Calculations on Sc2Rh4Ir2C (space group I4/mmm) with r2SCAN meta-GGA yield a DOS at the Fermi level (SOC included) of 0.49 per eV per atom and a cohesive energy per atom with spin-orbit coupling (SOC) of 6.17 eV/atom.

With r2SCAN meta-GGA, we obtain for intermetallic Ca3Al4Sn2 (space group P-62m) a DOS at the Fermi level (SOC included) of 0.33 per eV per atom.